First-principles data

crystal	system	theory	remark	result
defect complex of C_O and F near the interface of amorphous SiO2 on amorphous InGaZnO4	z = 4.0 Å into amorphous InGaZnO4, with z = 0 at interface 1	HISS	one site in one model; one charge is only metastable; the glass itself may hold the carrier; includes a wider rearrangement of the stack; an unsure charge correction; the same calculation in HSE06 missed its lab check	defect level (+5/+3) above EV of a-InGaZnO4 3.77 eV
N_O near the a-Al2O3/a-InGaZnO4 interface	distance to interface 2 = 2.7 Å, in a-InGaZnO4, nearest neighbors 1 × Ga, 2 × In, 1 × Zn	HISS	one site in one model; a metastable level in HSE06; the glass itself may hold the carrier; includes a wider rearrangement of the stack; the same calculation in HSE06 missed its lab check	defect level (+2/+1) above EV of a-InGaZnO4 2.70 eV; defect level (+1/0) above EV of a-InGaZnO4 3.35 eV
defect complex of Si_Hf and H near the interface of amorphous HfO2 on amorphous InGaZnO4	z = 2.6 Å into amorphous HfO2, with z = 0 at interface 1	r2SCAN meta-GGA	one site in one model; includes a wider rearrangement of the stack; involves a charge at which the stack's own anions bond to each other; its depth differs with its charge; the same calculation in HSE06 missed its lab check	defect level (+3/+1) above EV of a-InGaZnO4 0.56 eV